Simulation summary

InScAl$_2$N$_4$ in P3m1, No. 156 by r²SCAN => static dielectric constant 10.5
Sn$_7$MgO$_8$ in R3m, No. 160 by rev-vdW-DF2 => mean electron effective mass 0.84 m_e
GeSiO$_4$ in Cm, No. 8 by GGA-PBE => lattice constant a 9.907 Å, lattice constant b 10.50 Å, lattice constant c 5.140 Å, density 2.382 g/cm³, mean distance to the nearest neighbour 1.672 Å, β of the conventional cell 120.8 °
AlNbO$_4$ in P-4m2, No. 115 by r²SCAN (remark: doubtful) => mean electron effective mass 0.75 m_e
TiTaW$_2$ in P-3m1, No. 164 by LAK => density of states within about 0.4 eV of the Fermi level 0.970 states/eV per atom
As, two-dimensional crystal by MS2 => ionization energy 4.30 eV
CuGaO$_2$ in P3m1, No. 156 by SevenNet-0 (machine-learned potential) => shear modulus (Hill average) 18.15 GPa, Young's modulus (Hill average) 51.64 GPa, elastic constant C11 146.3 GPa, elastic constant C12 106.8 GPa, elastic constant C13 87.04 GPa, elastic constant C33 150.3 GPa
LuScSi$_2$O$_7$ in C2/c, No. 15, C2 ordering, 33% unlike pairs by WC (remark: doubtful: it includes the strain energy of another functional's geometry) => formation energy -3.20 eV/atom
Rb$_4$STe in R-3m, No. 166 by MS2 (remark: doubtful: it includes the strain energy of another functional's geometry) => formation energy -1.08 eV/atom
RuCo$_2$Si$_6$ in P-3m1, No. 164 by SevenNet-0 (machine-learned potential) => elastic constant C11 171.6 GPa, elastic constant C12 152.1 GPa, elastic constant C13 167.4 GPa, elastic constant C33 231.9 GPa, elastic constant C44 29.11 GPa
ScGe$_2$SbTe$_5$ in P3m1, No. 156, (0001)-plane biaxial strain: -0.75% by DFT-LDA => mean electron effective mass 0.43 m_e
SnGeSi4N8 in R3m by rSCAN (remark: doubtful) => hole mass (harmonic mean over directions) 1.237 m_e